MgZnO2 (space group No. 59) by HSE06 -> calculated band gap 4.1 eV; vs measured: Mg0.5Zn0.5O (alloy): band gap = 4.5 eV (film, metastable solid solution)
PtTiCa2O6 (space group No. 87) by r2SCAN (remark: doubtful) -> me* 0.43 m_e
B5N2P2As (space group Imm2) by PBEsol -> lowest optical phonon frequency at Γ (imaginary shown as negative) 157.5 cm-1
In5P2As3 (space group No. 8), at 6 GPa by PBEsol (remark: without LO-TO splitting) -> ω_max(Γ) 351 cm-1